{"formula": "α-cristobalite SiO₂ (101) with silanol number αOH = 4.9 nm⁻² (single silanols)", "case": "C atom (in C13H17HfO; bonded to 3 H and O) of the adsorbed product of the step O-H* + Hf(MeCp)2Me(OMe) → O-Hf(MeCp)2(OMe)* + CH4, coverage = 0.61/nm2", "xc": "PBEsol ΔSCF on r²SCAN+rVV10 geometries", "remark": "not checked against measurements; the product may have lower forms", "core-level C 1s binding-energy shift (relative to C bonded to 3 H and O in gaseous Hf(MeCp)2Me(OMe)) [eV]": 0.22}